* Ag at the Σ17 (410)[001] symmetric tilt grain boundary in fcc Cu, substituting for Cu, 3.79 solute atoms per nm²: r2SCAN shortest Ag-Cu distance 2.65 Å, Bader charge of the Ag solute -0.03 e, expansion normal to the boundary, relative to the clean one 0.11 Å
* AsGa, arsenic–gallium divacancy, lowest formation energy configuration for each q: HSE06 lowest principal value of the elastic dipole (positive if it expands the crystal) (charge -2, Fermi level at the valence band top) -18.3 eV, middle principal value of the elastic dipole (positive if it expands the crystal) (charge -2, Fermi level at the valence band top) -8.4 eV, highest principal value of the elastic dipole (positive if it expands the crystal) (charge -2, Fermi level at the valence band top) -6.7 eV
* H⁺ fragment ion production via e⁻ + MnH(CO)₂ → Mn(CO)₂ + H⁺ + 2e⁻ in the gas phase: PBE0-D3(BJ)//ωB97X-D3(BJ) (remark: not checked against measurements; a ground state's spin is unsure) thermochemical threshold energy at 0 K 15.91 eV
* initially bare Ge(100), with buckled dimers (p(2×2)), after adsorbing 7.8 H per nm², reaction 1/2 H2(g) → H(surface), 1.28 nm² cell: HSE06//r2SCAN+rVV10 (remark: r2SCAN+rVV10 missed its lab check on metals; a rebuilt layer, which a real surface needn't reach) mean reaction energy (from zero up to this coverage) -0.51 eV, mean reaction energy (from 6.2 per nm² up to this coverage) 0.04 eV
* a-In–Ga–Zn–O with cation ratio In:Ga:Zn = 2:2:1, Zn atom (bonded to 4 O; 3.29 Å from the defect) at interstitial H (charge -1; as H on metal; nearest metals Ga at 1.6 Å, In at 2.5 Å, Zn at 3.3 Å, Zn at 3.3 Å and In at 3.3 Å): r2SCAN (remark: such values missed their lab check; a learned potential made the glass; usually not the lowest form at this charge) quadrupole coupling C_Q of ⁶⁷Zn 28.3 MHz, field-gradient asymmetry η 0.35
* W2 cluster on Ta(110), most stable structure located, not reacted with the substrate: r2SCAN+rVV10 (remark: this method missed its lab check) binding energy per atom against isolated adatoms (positive if bound) 0.25 eV, energy to detach one atom as an isolated adatom 0.49 eV, energy per atom relative to the bulk metal 1.61 eV, binding energy per atom against free atoms (positive if bound) 6.74 eV
* perovskite phase of LaAlO₃, (111) layer, 0% equibiaxial strain, C2/c monodomain, pc axes a ≤ b ≤ c, constant-strain conditions at 0 K: PBEsol (remark: not checked against measurements) lowest principal static permittivity 25.0, middle principal static permittivity 26.3, highest principal static permittivity 29.3
* amorphous HfO₂ surface with an OH density of 6.7 nm⁻², MoCl5 adsorbed on a full inhibitor layer of aniline (bound by aniline + OH* → C6H6N* + H2O; 4.2 per nm²), less one molecule per cell,, simulation cell cross-section 1.19 nm²: transition-state theory on r2SCAN+rVV10 (remark: not checked against measurements; one patch of a glass that a learned potential made; with estimated vibrations) Arrhenius activation energy of molecular desorption (400 °C) 1.83 eV, log10 of the prefactor of molecular desorption in s⁻¹ (400 °C) 19.4, log10 of the rate constant of molecular desorption in s⁻¹ (250 °C) 1.8, log10 of the rate constant of molecular desorption in s⁻¹ (400 °C) 5.7, log10 of the rate constant of molecular desorption in s⁻¹ (550 °C) 8.2
* 4H-CSi, Au interstitial, spin-polarized, total moment 0 μB at charge state +1 and 1 μB at charge state 0, not the lowest-energy structure but a metastable one at charge state +1: HSE06 (remark: one charge is never the lowest (negative U); such energies were too low in their lab check) vertical emission energy if radiative (electron capture at charge +1) 0.43 eV, vertical photoionization energy (electron release from charge 0) 1.82 eV, vertical emission energy if radiative (hole capture at charge 0) 1.32 eV, vertical photoionization energy (hole release from charge +1) 2.71 eV
* the aqueous cleavage of the Ga-As bond of Ga(OH)2(H2O)-AsH2 (a cluster model of GaAs) by OH⁻, no further explicit waters, etchant at 1 mol/L, hydrolysis: ωB97M-V/C-PCM//B3LYP-D4 (remark: this method missed its lab check; the change with temperature is unreliable; the metal has fewer neighbors than in many solids, so may react far more easily than its film; the metal may hold too few waters; with so few waters the separated reactants lie too high, so the etchant seems too reactive; ωB97M-V's barriers on metals are below measured ones) log10 of the Eyring rate per bond in s⁻¹ (80 °C, 1 mol/L of etchant) -0.4
* SiBrCl₂* → SiBrCl* + Cl* on the Si-terminated (101̄1) surface of hexagonal MoSi₂: harmonic transition-state theory on rev-vdW-DF2 (remark: this method missed its lab check on barriers; the surface itself rearranges) log10 of the forward rate constant in s⁻¹ (200 °C) 9.7, log10 of the forward rate constant in s⁻¹ (300 °C) 10.2, log10 of the forward rate constant in s⁻¹ (400 °C) 10.6, log10 of the backward rate constant in s⁻¹ (300 °C, per site at unit coverages) 2.7
* NaCl-type LuS, relaxed using the r2SCAN functional: LAK product ρλ of resistivity and mean free path (constant mean free path) 9.36 ×10⁻¹⁶ Ω m²